Compound & System & Method & Remark & ΔE of ligand uptake [eV] \\
\hline
HfO$_{2}$($\bar{1}$11) (monoclinic, fluorinated surface, 18.3 F/nm²) & reaction HfBr2* + F* + HBr(g) → HfBr3* + HF(g) at a top Hf atom (originally bonded to 6 F; already out on the surface, 6.3 Å from its lattice site), with surface reconstruction, 1.31 nm² surface cell & rev-vdW-DF2//r²SCAN+rVV10 & not checked against measurements; the surface has many rebuilt forms, and lower ones may exist; the surface is metastable, as it has a lower form & 0.29 \\